DFT results

| compound | symmetry | theory | magnetization M [μB per atom] |
|---|---|---|---|
| double perovskite Sr2AlTaO6 | - | r²SCAN | 0.00 |
| ZrAu3 | Pmmn, no. 59 | r2SCAN+rVV10 | 0.00 |